DFT results

Crystal & Space group & Method & Result \\
\hline
AgGd$_{2}$ & I4/mmm, tetragonal & r2SCAN meta-GGA & interband ε2 (3 eV) 9.2; interband ε2 (5 eV) 4.7 \\
As$_{2}$Te$_{2}$Se & R$\bar{3}$m, rhombohedral & r2SCAN+rVV10 & elastic constant (C11) 106 GPa; elastic constant (C12) 21.7 GPa; elastic constant (C13) 17.8 GPa; elastic constant (C33) 36.2 GPa; elastic constant (C44) 15.0 GPa; elastic constant (C14) -8.1 GPa \\